Task: estimate the rev-vdW-DF2 on r2SCAN+rVV10 geometries result for one N2 molecule in HfAl2O5 glass (at the minimum-energy site of one simulation cell, centre 0.73 Å from the closest atom of the guest-free glass, closest contact N···Hf = 2.30 Å) (remark: not checked against measurements; a learned potential made the glass; bonds of the glass change; for the intact gas, which may also react with the glass; counted from a lower form of the glass).
Answer: solution energy (from the free gas, negative if bound) 1.90 eV

Q: What does r2SCAN+rVV10//rev-vdW-DF2 give for the reaction SiH4* → SiH3* + H* on Co/Si-terminated CoSi(100) precovered with 13.7 Si per nm² (1.17 nm² cell) (remark: not checked against measurements; the slab's lower magnetic state isn't used)?
A: The reaction energy (each species adsorbed separately) is -1.07 eV.

Task: estimate the r²SCAN result for substitutional Fe on the Ta site (Fe_{Ta}) in ferroelectric lithium metatantalate.
Answer: unpaired electrons (charge +5) 2, unpaired electrons (charge +4) 3, unpaired electrons (charge +2) 5, unpaired electrons (charge +1) 4, unpaired electrons (charge 0) 3 and unpaired electrons (charge -2) 5

Task: estimate the transition-state theory with Eckart tunneling on ωB97M-V//ωB97X-D3(BJ) result for the reaction of SiCl(CH3)(OH)2 with H2O to form SiCl(OH)3 and CH4 in the gas phase (remark: this method missed its lab check on rates; a lower saddle may exist).
Answer: log10 of the reaction probability per collision (100 °C, high-pressure limit) -27.6, log10 of the reaction probability per collision (200 °C, high-pressure limit) -23.1, log10 of the reaction probability per collision (300 °C, high-pressure limit) -20.1 and log10 of the reaction probability per collision (400 °C, high-pressure limit) -18.0